Bi2Pd3Ca (C2/m) was studied in r2SCAN meta-GGA, where its bulk modulus K equals 74 GPa.
Within r2SCAN meta-GGA, Ni2Y2Te (P-6m2) is found to have a bulk modulus K of 83 GPa.
AgLa3SiSe7 (P63) was studied in r2SCAN meta-GGA, where its bulk modulus K equals 56 GPa.
Within r2SCAN meta-GGA, Al2TeS4 (I4/m) is found to have a bulk modulus K of 23 GPa.